First-principles data

According to HSE06@PBE, Ga8Se7S [Pm] has a theoretical lowest direct bandgap of 1.779 eV. According to HSE06@PBE, InGaAlP3 [P3m1] (started as P3m1 (form 1)) has a theoretical lowest direct bandgap of 1.713 eV. At the HSE06@PBE level, CdZnSeTe [R3m] (+0.8% biaxial strain in the (0001) plane) shows a theoretical lowest direct bandgap of 1.366 eV. According to HSE06@PBE, SnCN2 [#166] has a theoretical lowest direct bandgap of 2.262 eV. At the LDA level, an atomically thin sheet of BiGaSe2Te (on the lattice of BiSbSe2Te) shows a theoretical lowest direct bandgap of 0.569 eV. At the HSE06@PBE level, ordered KCl0.5I0.5 [#123] (on the lattice of Tl2ClI) shows a theoretical lowest direct bandgap of 5.209 eV. At the RPBE level, Hf2ZrTiO8 [P-42m] (+2.4% biaxial strain in the (001) plane) shows a theoretical lowest direct bandgap of 3.457 eV. According to HSE03, 3C-SiC [#216] has a theoretical lowest direct bandgap of 5.471 eV. Experimentally, it has a smallest direct gap of 6.0 eV (cubic, 300 K).